formula & case & functional & remark & reaction energy per H of filling the vacancy from H2 gas (negative if favourable) (charge 0 when empty and +1 when filled, Fermi level at the conduction band minimum) [eV] & reaction energy per H of filling the vacancy from H2 gas (negative if favourable) (charge +2 when empty and +1 when filled, Fermi level at the conduction band minimum) [eV] \\
\hline
H_O in a-InLaO (In:La = 5:1) & avg. over sites & HSE06 (relaxed in HSE06) & a learned potential made the glass; not checked against measurements & -0.23 & -0.20 \\